DFT results

Q: What does LC-ωPBE give for a Ge dangling bond (backed by three Ge) near the interface of Al2O3 on Ge(001) (0.7 Å into the Ge from interface 1, the upper (001) face of Ge against Al2O3, total charge 0, reaction: Ge• + H2O → Ge-OH + H) (remark: one path at one site in one model; the released atom ends up bonded, not free; not checked against measurements)?
A: The E_TS − E_FS is 0.51 eV.

Q: What does ωB97M-V//r2SCAN+rVV10 with a CCSD(T) cluster correction give for the etch step (*CH2)(*O)2SiF + H(g) → (*O)2SiF• + *CH3 (H• breaking the Si-C back bond, from the C side; CH2 in place of one of the site's O neighbours) on OH-terminated α-cristobalite SiO2(101) (4.9 single silanols/nm²) (1.63 nm² cell) (remark: this method missed its lab check on barriers; semilocal DFT tends to lower or remove radicals' barriers; the product probably lies well above its usual form)?
A: The E_b,rev is 1.29 eV.

Q: What does RPBE//r2SCAN+rVV10 give for the reaction Si2H6(g) → Si2H5* + H* (dissociative adsorption) at two neighbouring rebonded atoms at a step's foot (bare Si and bare Si) on clean 2×1-reconstructed Si(001) surface containing rebonded SB steps (4.73 nm² cell) (remark: r2SCAN+rVV10 missed its lab check on barriers; a structure isn't fully relaxed; its electronic state is in doubt; the steps were kept buckled, though a level form with spins is lower in some methods)?
A: The energy barrier of the reverse step is 1.93 eV.

Q: What does RPBE//r2SCAN+rVV10 give for the etch step (*N)2(*NH)SiBr + H2O(g) → (*N)2SiBr(OH)···*NH2 (H2O adding across the Si-N back bond (to *NH)) on β-Si3N4(0001) with NH2 and NH coverages of 6.0 and 6.0 nm⁻² (1.50 nm² cell) (remark: r2SCAN+rVV10 missed its lab check on barriers; a lower path may exist; other bonds change too; the product isn't quite the equation's)?
A: The E_a (reverse) is 2.96 eV.

Task: estimate the HSE06 result for a Si dangling bond (backed by two Si and one O) near the interface of SiO2 on Si(001) (1.2 Å into the Si from interface 1, total charge 0, reaction: Si• + H2O → Si-OH + H) (remark: one path at one site in one model; the released atom ends up bonded, not free; an end point may not be fully relaxed; more than one step, with one saddle converged; not checked against measurements).
Answer: E_TS − E_FS 1.24 eV

Task: estimate the r2SCAN+rVV10 result for Ge dangling bond with two Ge and one O back bonds near the Ge(001)/GeO2 interface (0.9 Å into the Ge from interface 1, total charge 0, reaction: Ge-H + H2O → Ge-OH + H2) (remark: one path at one site in one model; an end point may not be fully relaxed; more than one step, with one saddle converged; the products have a lower arrangement; not checked against measurements).
Answer: E_TS − E_FS 0.50 eV

Q: What does HSE06-D3(BJ)//r2SCAN+rVV10 give for the reaction O-AlMe2* + O3 → O-AlMe(CH2-OOOH)* (oxidant's insertion; following O-H* + AlMe3 → O-AlMe2* + CH4; the grafted Al is bonded to one O and one OH of the surface) on α-Al2O3(0001), hydroxylated, 15.3 bridging OH groups/nm² (1.37 nm² cell) (remark: not checked against measurements; a higher saddle may lie on the way; one determinant describes ozone poorly; other bonds change too)?
A: The energy barrier of the reverse step is 2.56 eV.

Q: What does r2SCAN+rVV10 give for regular Ga–O bond near the interface between amorphous In3GaZn2O8 and amorphous Al2O3 on top of it (0.4 Å into the amorphous Al2O3 from interface 1, total charge 0, reaction: Ga-O + H2O → Ga-OH + H-O) (remark: one path at one site in one model; may include a change elsewhere in the stack; the products have a lower arrangement; not checked against measurements)?
A: The E_TS − E_FS is 0.05 eV and the ΔE_rxn is 0.88 eV.